Relaxed structures from a DFT study of interstitial H at the P core of the 30° Shockley partial in GaP (F-43m)

They can include metastable forms and reference structures, such as a clean host or a free molecule. Learned potentials proposed many of the starting structures, and made any amorphous part.

The defect in the dipole's cell (Ga288HP288, net moment 1 μB), relaxed in r2SCAN:
577
Lattice="20.6184 -18.908 0.9328 19.5518 18.908 -0.8187 0 0 15.4207" pbc="T T T"
P 12.019 9.043 -0.344
Ga 27.626 9.854 -0.279
P 16.534 5.895 -0.176
Ga 25.44 6.687 -0.196
P 18.743 9.036 -0.157
P 25.416 9.042 -0.201
Ga 14.262 9.82 -0.226
Ga 20.971 9.822 -0.151
P 14.288 12.188 -0.202
P 21.072 2.745 -0.065
Ga 16.59 3.535 -0.111
Ga 23.285 3.537 -0.09
P 23.226 5.894 -0.143
Ga 18.764 6.676 -0.143
P 20.979 12.183 -0.119
Ga 16.531 12.968 -0.128
Ga 23.204 12.973 -0.148
P 23.241 15.333 -0.074
Ga 14.53 0.388 0.038
Ga 21.183 0.387 0.049
P 16.592 15.33 -0.046
Ga 18.837 16.131 -0.017
P 12.339 -0.417 0.096
Ga 25.833 -2.751 0.235
Ga 12.446 -2.771 0.259
P 28.171 -6.676 0.39
Ga 10.288 -5.939 0.422
P 10.259 -3.599 0.403
P 30.425 -3.455 0.392
Ga 30.409 -5.849 0.483
P 8.069 -6.714 0.567
Ga 5.91 -2.774 0.686
H 8.908 -0.558 0.749
Ga 32.694 -2.736 0.811
P 6.043 -0.402 0.836
Ga 3.857 0.405 0.91
P 39.628 -0.409 1.07
Ga 37.435 0.401 1.119
P 32.908 -0.376 1.195
P 4.076 2.765 1.155
Ga 6.346 3.531 1.224
P 6.393 5.899 1.324
Ga 33.196 3.626 1.428
P 33.21 5.966 1.469
Ga 8.647 6.652 1.497
P 10.976 2.701 1.635
P 30.974 2.916 1.622
Ga 28.758 6.744 1.608
P 28.745 9.088 1.628
Ga 10.896 9.85 1.559
Ga 13.207 3.527 1.733
P 13.162 5.891 1.659
P 26.561 5.913 1.725
Ga 15.4 6.675 1.737
P 15.388 9.039 1.716
Ga 24.3 9.816 1.736
P 17.722 2.747 1.839
P 24.405 2.751 1.842
Ga 19.944 3.53 1.85
Ga 26.604 3.556 1.775
P 19.884 5.889 1.792
Ga 22.106 6.674 1.784
P 22.08 9.031 1.773
Ga 17.624 9.821 1.768
P 17.642 12.184 1.8
P 24.292 12.169 1.768
Ga 19.875 12.972 1.819
P 28.922 -0.393 1.945
Ga 24.537 0.393 1.945
P 19.929 15.334 1.899
Ga 22.162 16.136 1.88
P 15.624 -0.396 2.005
P 22.33 -0.403 1.976
Ga 11.285 0.383 2.035
Ga 17.84 0.39 1.977
Ga 30.978 0.64 2.032
P 18.016 -16.14 2.116
Ga 20.244 -15.342 2.089
P 20.238 -3.542 2.105
Ga 15.761 -2.753 2.119
Ga 22.46 -2.76 2.111
P 9.169 -0.587 2.144
P 20.302 -12.981 2.164
Ga 15.877 -12.171 2.215
Ga 22.536 -12.196 2.178
P 15.874 -9.819 2.238
P 22.556 -9.834 2.204
Ga 24.793 -9.057 2.249
Ga 18.096 -9.039 2.199
P 18.072 -6.682 2.181
P 24.784 -6.691 2.222
Ga 13.605 -5.903 2.247
Ga 20.295 -5.901 2.17
P 13.553 -3.546 2.195
P 26.982 -3.536 2.205
Ga 11.413 -9.038 2.349
Ga 27.02 -5.904 2.292
Ga 29.22 -2.737 2.259
P 29.283 -9.871 2.394
P 11.387 -6.684 2.36
P 31.534 -6.674 2.445
Ga 9.18 -2.912 2.391
Ga 6.954 -5.961 2.518
Ga 33.787 -5.924 2.648
P 6.961 -3.619 2.586
P 33.839 -3.556 2.726
Ga 36.106 -2.783 2.821
P 2.767 -0.402 2.845
Ga 7.145 0.411 2.813
Ga 0.56 0.401 2.905
P 36.325 -0.419 3.025
Ga 34.152 0.395 3.098
P 7.475 2.737 3.176
P 34.262 2.768 3.315
Ga 32.1 6.74 3.411
Ga 9.769 3.442 3.49
Ga 29.86 3.709 3.546
P 9.773 5.835 3.465
P 29.862 6.027 3.536
P 12.016 9.04 3.514
Ga 12.012 6.657 3.563
Ga 14.258 9.822 3.632
Ga 27.633 9.839 3.578
P 14.353 2.739 3.702
P 27.713 2.774 3.704
Ga 16.586 3.529 3.748
P 16.529 5.889 3.681
P 23.229 5.894 3.71
Ga 18.761 6.672 3.713
Ga 25.443 6.69 3.659
P 18.741 9.033 3.698
P 25.417 9.043 3.655
Ga 20.97 9.819 3.705
P 14.28 12.194 3.657
P 20.979 12.181 3.738
Ga 16.525 12.969 3.73
Ga 23.204 12.969 3.714
P 21.074 2.745 3.786
Ga 23.284 3.536 3.764
P 16.579 15.333 3.817
P 23.246 15.332 3.789
Ga 18.823 16.132 3.838
P 18.998 -0.401 3.898
P 25.613 -0.406 3.91
Ga 14.498 0.387 3.935
Ga 21.204 0.388 3.887
Ga 27.79 0.406 3.853
P 21.341 -16.139 4.009
Ga 23.585 -15.347 4.022
P 16.898 -3.545 4.041
Ga 19.111 -2.757 4.019
P 12.274 -0.415 4.048
Ga 16.925 -15.338 4.06
P 16.969 -12.978 4.127
P 23.647 -12.984 4.107
Ga 19.195 -12.191 4.098
P 19.206 -9.831 4.123
Ga 21.435 -9.048 4.127
P 21.417 -6.688 4.106
Ga 16.953 -5.902 4.106
Ga 23.648 -5.911 4.134
P 23.594 -3.55 4.061
Ga 12.447 -2.772 4.132
Ga 25.821 -2.761 4.098
Ga 25.892 -12.208 4.174
P 12.543 -9.827 4.246
P 25.918 -9.838 4.192
Ga 14.761 -9.041 4.173
P 14.736 -6.69 4.157
P 28.17 -6.676 4.247
Ga 28.162 -9.058 4.296
Ga 10.277 -5.925 4.321
Ga 30.412 -5.86 4.34
P 30.434 -3.467 4.253
P 8.066 -6.721 4.43
P 10.246 -3.558 4.36
Ga 5.923 -2.794 4.559
Ga 32.715 -2.76 4.651
P 6.102 -0.425 4.738
Ga 3.891 0.4 4.789
P 39.587 -0.406 4.922
Ga 30.961 0.639 4.928
P 33.011 -0.41 5.008
Ga 37.387 0.403 4.989
P 4.08 2.764 5.016
Ga 6.339 3.543 5.095
P 6.391 5.906 5.181
Ga 33.2 3.622 5.262
P 33.209 5.963 5.317
P 30.983 2.902 5.424
Ga 8.645 6.656 5.356
Ga 10.895 9.851 5.416
P 10.941 2.666 5.508
P 13.15 5.87 5.519
Ga 28.752 6.743 5.491
P 28.746 9.081 5.494
Ga 13.192 3.498 5.596
Ga 26.592 3.558 5.626
P 19.888 5.89 5.646
P 26.554 5.913 5.582
Ga 15.392 6.664 5.593
Ga 22.109 6.674 5.638
P 15.383 9.031 5.569
P 22.08 9.03 5.629
Ga 17.62 9.814 5.622
Ga 24.3 9.813 5.594
P 24.292 12.166 5.629
P 17.734 2.747 5.69
P 24.395 2.749 5.699
Ga 19.953 3.532 5.704
P 17.638 12.177 5.653
Ga 19.87 12.968 5.673
P 19.919 15.33 5.749
Ga 22.147 16.134 5.734
P 15.694 -0.408 5.828
P 22.306 -0.407 5.838
P 29.019 -0.363 5.76
Ga 17.89 0.391 5.811
Ga 24.502 0.391 5.821
Ga 20.235 -15.342 5.947
P 18.003 -16.139 5.976
P 20.297 -12.981 6.019
Ga 22.531 -12.194 6.034
P 18.07 -6.685 6.036
Ga 20.293 -5.903 6.025
P 13.588 -3.572 6.035
P 20.235 -3.546 5.96
Ga 15.789 -2.765 5.966
Ga 22.455 -2.764 5.968
Ga 11.178 0.352 6.038
Ga 15.876 -12.174 6.068
P 15.873 -9.822 6.092
P 22.554 -9.831 6.059
Ga 24.792 -9.054 6.109
Ga 18.095 -9.041 6.054
P 24.786 -6.687 6.079
Ga 13.625 -5.927 6.094
Ga 27.024 -5.897 6.149
P 26.991 -3.526 6.06
Ga 29.231 -2.713 6.107
P 29.281 -9.868 6.25
Ga 11.428 -9.087 6.19
P 11.422 -6.749 6.189
P 31.531 -6.673 6.305
Ga 6.956 -5.969 6.383
Ga 9.163 -2.893 6.383
Ga 33.78 -5.912 6.51
P 6.951 -3.625 6.47
P 33.82 -3.541 6.601
Ga 36.083 -2.768 6.681
P 2.733 -0.402 6.681
Ga 0.54 0.405 6.736
Ga 7.075 0.399 6.75
P 36.234 -0.398 6.894
Ga 34.03 0.439 7.023
P 7.46 2.733 7.036
P 9.162 -0.604 7.08
P 34.229 2.796 7.183
P 9.767 5.84 7.322
Ga 32.097 6.718 7.272
Ga 9.76 3.452 7.359
Ga 29.874 3.605 7.403
P 29.875 5.955 7.384
Ga 12.01 6.658 7.419
P 12.015 9.039 7.369
Ga 27.625 9.834 7.437
P 16.536 5.895 7.535
Ga 25.439 6.681 7.519
P 25.414 9.034 7.512
Ga 14.258 9.821 7.484
P 14.282 12.19 7.507
P 14.378 2.738 7.553
P 21.076 2.744 7.644
P 27.699 2.776 7.551
Ga 16.601 3.537 7.599
Ga 23.286 3.535 7.624
P 23.225 5.892 7.568
Ga 18.766 6.675 7.567
P 18.741 9.034 7.553
Ga 20.969 9.818 7.561
P 20.971 12.177 7.594
Ga 16.524 12.968 7.58
Ga 23.194 12.964 7.571
P 23.214 15.322 7.645
P 25.652 -0.397 7.741
Ga 27.851 0.429 7.663
P 16.579 15.331 7.66
Ga 18.82 16.132 7.689
P 12.48 -0.449 7.835
P 18.993 -0.401 7.764
Ga 14.634 0.391 7.753
Ga 21.197 0.386 7.754
P 21.336 -16.138 7.862
Ga 16.905 -15.337 7.919
Ga 23.579 -15.344 7.881
P 16.903 -3.549 7.902
P 23.595 -3.546 7.915
Ga 19.114 -2.758 7.877
Ga 25.822 -2.752 7.95
P 16.962 -12.976 7.985
P 23.644 -12.982 7.961
Ga 19.188 -12.191 7.954
Ga 25.891 -12.213 8.038
P 19.203 -9.83 7.98
Ga 14.758 -9.052 8.031
Ga 21.432 -9.048 7.983
P 14.739 -6.699 8.018
P 21.417 -6.687 7.962
Ga 16.954 -5.906 7.964
Ga 23.648 -5.908 7.99
Ga 12.499 -2.815 7.977
P 12.542 -9.845 8.108
P 25.917 -9.842 8.05
P 28.168 -6.675 8.104
P 30.425 -3.457 8.11
Ga 28.16 -9.057 8.152
Ga 10.324 -6.063 8.151
Ga 30.407 -5.848 8.196
P 10.353 -3.753 8.164
P 8.075 -6.736 8.286
Ga 5.872 -2.784 8.419
Ga 32.693 -2.704 8.53
P 5.915 -0.414 8.601
Ga 3.763 0.417 8.658
P 39.591 -0.405 8.759
Ga 37.399 0.403 8.813
P 32.858 -0.354 8.92
P 4.06 2.769 8.878
Ga 6.34 3.52 8.966
P 6.389 5.891 9.044
Ga 33.164 3.613 9.151
P 33.203 5.957 9.187
Ga 8.642 6.654 9.217
P 10.992 2.687 9.339
P 30.954 2.888 9.322
Ga 28.757 6.733 9.325
P 28.749 9.073 9.34
Ga 10.894 9.853 9.271
P 9.225 -0.616 9.363
Ga 13.218 3.522 9.444
P 13.165 5.888 9.369
P 26.56 5.904 9.438
Ga 15.401 6.675 9.447
P 15.386 9.04 9.424
Ga 24.304 9.819 9.449
P 17.736 2.749 9.548
Ga 26.608 3.547 9.5
P 19.89 5.892 9.503
Ga 22.111 6.676 9.496
P 22.084 9.034 9.484
Ga 17.621 9.82 9.478
P 17.633 12.183 9.509
P 24.301 12.174 9.479
Ga 19.865 12.97 9.53
P 28.886 -0.394 9.611
P 24.405 2.748 9.556
Ga 19.954 3.534 9.561
P 19.905 15.33 9.607
Ga 22.13 16.133 9.593
P 15.702 -0.404 9.711
P 22.324 -0.404 9.692
Ga 11.325 0.357 9.7
Ga 17.894 0.393 9.688
Ga 24.53 0.39 9.663
P 18 -16.139 9.825
Ga 20.228 -15.34 9.799
P 20.237 -3.544 9.819
Ga 15.796 -2.763 9.828
Ga 22.458 -2.761 9.824
P 20.294 -12.98 9.874
Ga 15.868 -12.177 9.929
Ga 22.528 -12.195 9.89
P 22.55 -9.833 9.915
Ga 18.093 -9.041 9.912
P 18.071 -6.684 9.895
P 24.778 -6.692 9.935
Ga 20.293 -5.902 9.883
P 13.6 -3.575 9.907
P 26.972 -3.54 9.916
Ga 30.938 0.63 9.946
P 15.871 -9.823 9.952
Ga 24.787 -9.057 9.965
Ga 13.629 -5.93 9.956
Ga 27.014 -5.904 10.005
Ga 9.214 -2.905 10.034
Ga 29.201 -2.717 9.959
P 29.28 -9.87 10.105
Ga 11.434 -9.1 10.062
P 11.433 -6.768 10.072
P 31.533 -6.671 10.156
Ga 6.966 -5.947 10.231
P 6.981 -3.599 10.293
Ga 33.784 -5.915 10.358
P 33.836 -3.549 10.438
Ga 36.102 -2.778 10.532
Ga 7.229 0.34 10.463
P 2.668 -0.406 10.555
Ga 0.49 0.407 10.609
P 36.327 -0.418 10.734
Ga 34.142 0.368 10.821
P 7.515 2.686 10.876
P 34.248 2.756 11.03
Ga 32.1 6.734 11.135
Ga 9.795 3.435 11.203
P 9.779 5.831 11.169
P 12.017 9.042 11.222
Ga 29.885 3.703 11.262
P 29.862 6.023 11.251
Ga 12.015 6.661 11.271
Ga 14.259 9.825 11.341
Ga 27.635 9.839 11.287
P 14.371 2.743 11.407
P 27.73 2.76 11.415
P 16.536 5.895 11.389
P 23.232 5.893 11.423
Ga 18.765 6.676 11.422
Ga 25.446 6.688 11.371
P 18.743 9.036 11.407
P 25.42 9.041 11.365
Ga 20.971 9.822 11.415
P 14.279 12.195 11.365
P 20.977 12.182 11.445
Ga 16.522 12.97 11.441
Ga 23.202 12.973 11.419
P 21.078 2.746 11.501
Ga 16.596 3.535 11.454
Ga 23.289 3.535 11.479
P 16.575 15.333 11.527
P 23.239 15.332 11.486
P 19.006 -0.398 11.63
P 25.611 -0.406 11.625
Ga 14.547 0.388 11.601
Ga 21.212 0.389 11.613
Ga 27.801 0.379 11.555
Ga 18.816 16.132 11.553
P 21.323 -16.136 11.719
Ga 23.57 -15.34 11.74
Ga 19.115 -2.756 11.737
P 12.36 -0.422 11.674
Ga 16.904 -15.342 11.772
P 16.964 -12.98 11.841
P 23.64 -12.979 11.818
Ga 19.188 -12.192 11.811
P 19.202 -9.831 11.837
Ga 21.431 -9.048 11.839
P 21.414 -6.688 11.82
Ga 16.955 -5.901 11.824
Ga 23.645 -5.91 11.847
P 16.904 -3.544 11.766
P 23.59 -3.55 11.775
Ga 12.462 -2.781 11.813
Ga 25.816 -2.758 11.81
Ga 25.89 -12.213 11.893
P 25.918 -9.841 11.904
Ga 14.762 -9.043 11.892
P 14.741 -6.691 11.882
P 12.548 -9.836 11.98
Ga 28.161 -9.055 12.007
P 28.172 -6.673 11.956
Ga 10.303 -5.963 11.984
Ga 30.411 -5.841 12.047
P 10.287 -3.625 11.976
P 30.439 -3.449 11.954
P 8.078 -6.724 12.134
Ga 5.908 -2.765 12.256
Ga 32.729 -2.739 12.371
P 6.013 -0.401 12.376
Ga 31.009 0.627 12.44
Ga 3.833 0.401 12.458
P 39.577 -0.406 12.648
Ga 37.384 0.401 12.705
P 4.076 2.76 12.718
P 33.057 -0.414 12.767
Ga 6.359 3.497 12.795
P 6.398 5.877 12.885
Ga 33.19 3.62 12.978
P 33.213 5.963 13.039
P 30.995 2.872 13.137
Ga 8.648 6.648 13.061
Ga 10.895 9.853 13.124
P 10.985 2.688 13.198
P 13.164 5.887 13.223
Ga 28.757 6.746 13.202
P 28.747 9.087 13.207
P 9.077 -0.554 13.274
Ga 13.206 3.52 13.299
Ga 26.608 3.552 13.328
P 26.56 5.911 13.294
Ga 15.4 6.675 13.301
Ga 22.11 6.676 13.348
P 15.389 9.039 13.278
P 22.083 9.034 13.338
Ga 17.625 9.82 13.332
Ga 24.303 9.821 13.301
P 24.299 12.175 13.331
P 17.73 2.75 13.403
P 24.405 2.749 13.414
Ga 19.95 3.533 13.416
P 19.889 5.892 13.357
P 17.642 12.181 13.363
Ga 19.874 12.971 13.382
Ga 22.157 16.136 13.438
P 29.074 -0.341 13.457
Ga 17.867 0.393 13.534
Ga 24.519 0.392 13.542
P 19.926 15.332 13.458
P 15.663 -0.398 13.551
P 22.316 -0.403 13.565
Ga 11.163 0.338 13.568
P 17.998 -16.139 13.684
Ga 20.227 -15.341 13.658
P 20.295 -12.979 13.731
Ga 22.529 -12.192 13.746
Ga 20.292 -5.901 13.741
P 20.235 -3.542 13.68
Ga 15.772 -2.755 13.68
Ga 22.456 -2.761 13.683
Ga 15.875 -12.171 13.782
P 15.874 -9.818 13.811
P 22.554 -9.829 13.77
Ga 24.792 -9.051 13.818
Ga 18.094 -9.038 13.769
P 18.07 -6.681 13.755
P 24.789 -6.684 13.788
Ga 13.614 -5.907 13.808
P 13.568 -3.551 13.752
P 26.998 -3.522 13.766
Ga 29.232 -2.683 13.801
Ga 11.422 -9.059 13.912
P 11.407 -6.715 13.91
Ga 27.026 -5.892 13.856
Ga 9.164 -2.774 13.897
P 29.283 -9.874 13.957
P 31.531 -6.67 14.011
Ga 6.962 -5.941 14.079
P 6.974 -3.6 14.146
Ga 33.783 -5.918 14.222
P 33.83 -3.551 14.312
Ga 7.226 0.363 14.329
Ga 36.093 -2.769 14.398
P 2.744 -0.403 14.391
Ga 0.553 0.403 14.456
P 36.276 -0.404 14.63
Ga 34.083 0.433 14.717
P 7.492 2.71 14.743
P 34.244 2.792 14.89
Ga 9.775 3.446 15.041
P 9.777 5.838 15.026
Ga 32.096 6.739 14.982
Ga 29.893 3.604 15.083
P 29.881 5.958 15.099
Ga 12.014 6.662 15.123
P 14.364 2.744 15.262
P 27.717 2.78 15.264
Ga 27.9 0.433 15.35
P 18.972 -0.398 15.485
P 25.69 -0.393 15.462
P 21.341 -16.138 15.569
Ga 16.915 -15.337 15.632
Ga 23.586 -15.345 15.581
P 16.885 -3.539 15.619
P 23.604 -3.542 15.627
Ga 19.101 -2.755 15.592
P 16.968 -12.976 15.696
P 23.648 -12.983 15.669
Ga 19.193 -12.19 15.667
Ga 25.897 -12.218 15.734
P 19.208 -9.829 15.691
Ga 14.753 -9.036 15.744
Ga 21.436 -9.046 15.694
P 14.725 -6.681 15.735
P 21.422 -6.685 15.673
Ga 16.944 -5.897 15.679
Ga 23.653 -5.905 15.699
P 12.533 -9.818 15.83
P 25.921 -9.844 15.754
Ga 28.163 -9.059 15.859
